Computed values

Crystal, Space group, Case, Theory, Remark, Result
"bare, unpassivated (110) RuAl", -, "F atom (bonded to Al and Ru of the surface) of reacted ClF3 (split into Cl (on Al and Ru), F (on Al and Ru) and 2 × F (on Al)), at a coverage of 1.00/nm²", RPBE ΔSCF on r2SCAN+rVV10 geometries, not checked against measurements; other products may be lower, "ΔEB(F 1s) + Φ(adsorbate-free surface), relative to the average over 3 F bonded to Cl in gaseous ClF3 -4.28 eV"
"InGaZnO4 (amorphous, low density, 5.53 g/cm³)", -, "Ga atom (with a share of the trapped electrons; neighbours O at 1.87, 1.87 and 2.04 Å; nearest metal Zn at 2.40 Å; 1.45 Å from the defect) at an O vacancy with one H 2.7 Å away (charge -1; as H on metal; the missing O was bonded to 1 Ga and 2 Zn; the metals nearest to the vacant site are Ga at 1.4 Å, Zn at 1.8 Å, Ga at 2.9 Å, Zn at 3.4 Å and Ga at 3.7 Å)", HSE06 on r2SCAN geometries, "such values missed their lab check; a learned potential made the glass; metals trap two of the electrons, and in HSE06 such forms are almost never as stable as charge +1", ⁷¹Ga QCC (C_Q) -31.1 MHz; electric-field-gradient (EFG) asymmetry η 0.79
wet-chemical oxidation of the In-As bond in InAs (In(OH)2(H2O)-AsH2 cluster) by aqueous H2O2 containing H3O⁺, -, "extra explicit H2O: 3, etchant: 1 M and preassociated, oxidation: multistep", B3LYP-D4/C-PCM, "this method missed its lab check; B3LYP-D4 and ωB97M-V disagree, so the saddle may be misplaced; the metal has fewer neighbors than in many solids, so may react far more easily than its film; the metal may hold too few waters; ωB97M-V's barriers on metals are below measured ones", G(top) − G(bottom) at 25 °C for the two points that set the ωB97M-V barrier 76.8 kJ mol⁻¹
aqueous cleavage of the As-O bond of As(OH)2-OAs(OH)2 (a cluster model of the native oxide of a III-V compound of As) by OH⁻, -, "with 3 extra explicit water molecules and 1 M etchant, via an associative route", ωB97M-V/C-PCM//B3LYP-D4, this method missed its lab check, "Gibbs free energy of activation ΔG‡ at 25 °C for the greatest climb from the reactants or any previously reached minimum 43.6 kJ mol⁻¹; log10 k (Eyring, per bond, k in s⁻¹, 25 °C, 1 M etchant) 5.1"
TaN, P-62m, gold substituting for nitrogen, DFT-r2SCAN, -, net Bader charge of gold -1.38 e; atomic magnetic moment of gold 0 μ_B; relaxation volume 17.8 Å^3; shortest gold-tantalum distance 2.31 angstrom; shortest gold-nitrogen distance 2.82 angstrom
an extra N atom in amorphous Ta50N32O18, -, "in one cell, at the highest saddle of the easiest endless path, with nearby atoms Ta 1.95, Ta 1.96, Ta 2.02, Ta 2.15 Å away, without zero-point energy", RPBE on rescaled r2SCAN geometries, "not checked against measurements; exchange with the host's own atoms wasn't searched, and may be easier; for H in metallic glasses such barriers are mostly above the measured ones; a learned potential made the glass", permeation activation energy EP per atom with respect to N2 gas 1.01 eV
fluorosilicate glass (SiOF) with 7% F (modelled as Si36F8O68), -, "reaction Si-O + H2S → Si-SH + H-O of one molecule with one Si-O bond, at one 1.59 Å bond picked as typical, with the attacked Si bonded to 1 F and 3 O, and the leaving O to 2 Si at an angle of 153° to the bond", rev-vdW-DF2 on r2SCAN+rVV10 geometries, the same calculation in r2SCAN+rVV10 missed its lab check on reaction energies; the glass is a bond-switching model; the attacked bond doesn't fully break, E(product) − E(empty glass) − E(free molecule) 1.17 eV
MoCl5 adsorbed on Mo(321) precovered with 7.2 Cl per nm², -, 1.11 nm² cell, optB88-vdW//rev-vdW-DF2, "the same calculation in rev-vdW-DF2 missed its lab check on clean surfaces; the layer rearranges into a higher form than its reference, and a lower one may exist; an adsorbed state may be short-lived; it may split as it lands", ΔE_ads relative to the clean surface (positive = weaker adsorption) 4.33 eV
transition state of the gas-phase ligand exchange Ru(Me-amd)2(CO)2 + SiH2I2 → Ru(Me-amd)I(CO)2 + SiH2IN(C(CH3)(NCH3))(CH3), -, "singlet path; Me-amd: N,N'-dimethylacetamidinate", ωB97X-D3(BJ), -, magnitude of ν_imag 124 1/cm; d(Ru–Si) of the additional bond between the reactants 3.06 angstrom; MBO of the extra Ru–Si bond between the two reactants 0.15; d(Ru–H) of the additional bond between the reactants 2.20 angstrom; MBO of the extra Ru–H bond between the two reactants 0.13; Hirshfeld charge of the first reactant fragment 0.42 e
hydroxylated α-Al2O3(0001) (15.3 bridging OH/nm²), -, "Co atom (in a molecule with no bond to the surface; bonded to 7 C) of intact adsorbed CoCp(CO)2, at a coverage of 0.73/nm²", r2SCAN ΔSCF on r2SCAN+rVV10 geometries, not checked against measurements; less sure for a transition metal in a compound, ΔEB(Co 2p3/2) w.r.t. Co bonded to 7 C in gas-phase CpCo(CO)2 -0.70 eV; initial-state part of the Co 2p3/2 shift (relative to Co bonded to 7 C in gaseous CoCp(CO)2) 0.11 eV; final-state (screening) part of the Co 2p3/2 shift (relative to Co bonded to 7 C in gaseous CoCp(CO)2) -0.81 eV
isolated slab with 6 metal-atom layers built from bulk P21/c Hf0.5Zr0.5O2 in the (010) orientation, -, "planes occupied alternately by Hf and Zr, each termination modified by 1 × (2 N instead of 3 O) in a 27 Å² cell", one-shot HSE06 on r2SCAN+rVV10 orbitals and geometries, not checked against measurements; the k-mesh can miss a band edge, electron affinity from the bulk band edge for the surface with the higher vacuum level 1.52 eV
4H-SiC, -, "Cl_C–F_i center, 4H polytype, charge +1, spin 1/2, on the hexagonal site of C, about C1 symmetry, nucleus: F with 1 Si at 1.75 Å, part of the defect, 2.81 Å from the atom with the most spin", r2SCAN on HSE06 geometries, in a test radical the isotropic part was over 25% off the all-electron value, a_iso(¹⁹F) -0.97 MHz; anisotropic ¹⁹F hyperfine constant b (A∥ = a + 2b) 1.54 MHz